crystal & symmetry & system & functional & total energy per atom referenced to zero strain [meV atom⁻¹] & average in-plane stress (tensile positive) [GPa] \\
\hline
ordered In₀.₅Al₀.₅N & R3m & +0.8% biaxial strain in the (0001) plane & PET-OMAD-S (machine-learned potential) & 1.640 & 2.501 \\
B1 strontium monoxide & - & +2.25% biaxial strain in the (001) plane & PET-OMAD-S (machine-learned potential) & 9.590 & 3.839 \\